First-principles data

At the PBE level, Sc$_{2}$SeTe$_{2}$ in P$\bar{6}$m2 ((0001) biaxial strain, ε = +1%) shows a strain energy per atom of 2.623 meV per atom and a mean in-plane normal stress in the tension-positive convention of 1.299 GPa.
At the PET-OMat-S (machine-learned potential) level, Nb$_{3}$Ta$_{4}$C$_{7}$ in R$\bar{3}$m ((0001) biaxial strain, ε = -2%) shows a strain energy per atom of 14.95 meV per atom and a mean in-plane normal stress in the tension-positive convention of -11.08 GPa.
At the PBE level, a two-dimensional crystal of GaSbSe$_{2}$Te (+3% in-plane biaxial strain) shows a strain energy per atom of 12.41 meV per atom and an average in-plane stress (tensile positive) of 2.300 N/m.
At the r2SCAN level, Hg4SSeTe2 in P3m1 (+1.6% uniaxial strain along [0001]) shows a strain energy per atom of 1.457 meV per atom and a σ (uniaxial, tension positive) of 0.946 GPa.